[r2SCAN+rVV10] co-substituted orthorhombic HfO₂ (space group Pbcn, No. 60) with cation-site occupancies of 3.12% Al and 3.12% Y and 1.56% of the O sublattice unoccupied to balance the charge, zero stress, one Hf₃₀AlYO₆₃ special quasirandom structure (SQS): effective coordination number of Al = 4.9, mean bond length of Al = 1.871 Å, effective coordination number of Hf = 5.8, mean bond length of Hf = 2.079 Å, effective coordination number of Y = 5.9, mean bond length of Y = 2.240 Å